{"formula": "a-NbTaOx (Nb:Ta = 72:28)", "xc": "r2SCAN+rVV10", "remark": "a learned potential made the glass", "average number of nearest neighbors per cation": 5.54, "average distance between bonded atoms [angstrom]": 1.950, "energy of formation ΔEf [eV/atom]": -2.88}
{"formula": "a-Nb0.92Si0.08Ox", "xc": "r2SCAN+rVV10", "remark": "a learned potential made the glass", "average number of nearest neighbors per cation": 5.34, "average distance between bonded atoms [angstrom]": 1.927, "energy of formation ΔEf [eV/atom]": -2.85}